{"compound": "Fe(110) bonded to GaN(10−10)", "method": "r2SCAN+rVV10", "spacing [Å]": 1.84}
{"compound": "Ir(111) bonded to LaGaO₃(100)", "method": "r2SCAN+rVV10", "spacing [Å]": 1.97}
{"compound": "Ce(001) bonded to CaF₂(111)", "method": "r2SCAN+rVV10", "spacing [Å]": 2.55}
{"compound": "Mg(0001) bonded to Hf-ended SrHfO₃(010)", "method": "r2SCAN+rVV10", "spacing [Å]": 1.95}
{"compound": "Ir(111) bonded to TaN-ended Ta₂N(−12−11)", "method": "r2SCAN+rVV10", "spacing [Å]": 2.19}
{"compound": "RuAl(110) bonded to Y₂SiO₅(−111)", "method": "r2SCAN+rVV10", "spacing [Å]": 1.77}
{"compound": "V(110) on SnO2(110) (rutile structure)", "method": "r2SCAN+rVV10", "remark": "the interface didn't stay intact", "spacing [Å]": 0.94}
{"compound": "Ni(111) bonded to MgO(001)", "method": "r2SCAN+rVV10", "spacing [Å]": 2.41}
{"compound": "Au(111) bonded to YAlO₃(010)", "method": "r2SCAN+rVV10", "spacing [Å]": 1.80}
{"compound": "Mo(110) bonded to KCl(001)", "method": "r2SCAN+rVV10", "spacing [Å]": 2.91}
{"compound": "Ga(010) bonded to MgF₂(100)", "method": "r2SCAN+rVV10", "spacing [Å]": 2.57}
{"compound": "Mo(110) bonded to Sr-ended SrHfO₃(010)", "method": "r2SCAN+rVV10", "spacing [Å]": 2.41}
{"compound": "Ta(110) bonded to LiYF₄(101)", "method": "r2SCAN+rVV10", "spacing [Å]": 2.18}
{"compound": "Al(111) bonded to BeAl₂O₄(101)", "method": "r2SCAN+rVV10", "spacing [Å]": 1.21}
{"compound": "Ru(0001) on La2SiO5(100) (X1 oxyorthosilicate structure)", "method": "r2SCAN+rVV10", "spacing [Å]": 2.13}
{"compound": "NiAl(110) bonded to MgAl₂O₄(001)", "method": "r2SCAN+rVV10", "spacing [Å]": 2.63}
{"compound": "Cr(110) bonded to KMgF₃(110)", "method": "r2SCAN+rVV10", "spacing [Å]": 1.86}
{"compound": "Li(110) bonded to MgO(001)", "method": "r2SCAN+rVV10", "spacing [Å]": 1.99}
{"compound": "CuPd(110) bonded to Ta₂O₅(110)", "method": "r2SCAN+rVV10", "spacing [Å]": 2.00}
{"compound": "Sn(100) bonded to rock salt-type TaN(110)", "method": "r2SCAN+rVV10", "spacing [Å]": 2.12}
{"compound": "Ir(001) bonded to MoC(10−11)", "method": "r2SCAN+rVV10", "spacing [Å]": 2.01}
{"compound": "Au(001) bonded to Sc₂O₃(110)", "method": "r2SCAN+rVV10", "spacing [Å]": 2.19}
{"compound": "Cu₃Au(111) bonded to ReO₃(110)", "method": "r2SCAN+rVV10", "spacing [Å]": 1.33}
{"compound": "TiN(001) bonded to YF₃(001)", "method": "r2SCAN+rVV10", "spacing [Å]": 2.03}